Crystal & Space group & experiment & Theory & Result \\
\hline
RaAcFe₂O₅ & P4/mmm, tetragonal & - & DFT-r2SCAN & volumetric mass density 8.36 g/cc; decomposition energy (negative if stable) 32 meV/atom; E_coh 5.63 eV atom⁻¹ \\
Ca2TbMgMn3As3O3 & P4/nmm & - & DFT-r2SCAN & volumetric mass density 5.40 g/cc; decomposition energy (negative if stable) 38 meV/atom \\
Al₂WO₆ & P4₂/mnm, tetragonal & - & DFT-r2SCAN & volumetric mass density 6.40 g/cc; decomposition energy (negative if stable) 13 meV/atom; E_coh 6.43 eV atom⁻¹ \\
Nb₃SiTe₆ & Pnma, orthorhombic & density = 6.991 g/cm³ (orthorhombic, single crystal, calculated from X-ray cell) & r²SCAN+rVV10 & volumetric mass density 6.81 g/cc; decomposition energy (negative if stable) -2 meV/atom; E_coh 4.58 eV atom⁻¹; electronic DOS g(EF) 0.35 per eV per atom \\
ZrTa₃Re₄ & R3m, rhombohedral & - & DFT-r2SCAN & volumetric mass density 16.57 g/cc; decomposition energy (negative if stable) 253 meV/atom; E_coh 7.69 eV atom⁻¹; electronic DOS g(EF) 1.04 per eV per atom \\
Hf₂Te & C2/m, monoclinic & - & DFT-r2SCAN & volumetric mass density 11.15 g/cc; decomposition energy (negative if stable) 18 meV/atom; E_coh 5.56 eV atom⁻¹; electronic DOS g(EF) 0.59 per eV per atom \\
Cd₃Te₂Se & Cc, monoclinic & - & r²SCAN+rVV10 & volumetric mass density 5.73 g/cc; decomposition energy (negative if stable) 7 meV/atom; E_coh 2.52 eV atom⁻¹ \\
NaMgZnAlS₄ & I4̄, tetragonal & - & DFT-r2SCAN & volumetric mass density 2.53 g/cc; E_coh 3.77 eV atom⁻¹ \\